DFT results

[LDA] CuScTe2 in I-42d: ΔEf = -0.48 eV/atom
[HSE06] Ba2CaMgCd2Bi2As2 in Cm: ΔEf = -0.84 eV/atom
[SCAN+rVV10] Cu2ZnZrSe4 in I-42m (remark: doubtful: it includes the strain energy of another functional's geometry): ΔEf = -0.70 eV/atom
[HSE06] Hf4CO in Pmmm (remark: doubtful: it includes the strain energy of another functional's geometry): ΔEf = -1.23 eV/atom
[r²SCAN] Ba2Ag4InPb3 in P-4m2: ΔEf = -0.34 eV/atom
[SevenNet-0 (machine-learned potential)] CeAgCd2 in P42/mmc: ΔEf = -0.10 eV/atom
[PBEsol] Cs2CuAuC4 in P4/mmm: ΔEf = 0.31 eV/atom
[r2SCAN+D3(BJ)] VSnNbS6 in R3 (remark: doubtful: it includes the strain energy of another functional's geometry): ΔEf = -0.90 eV/atom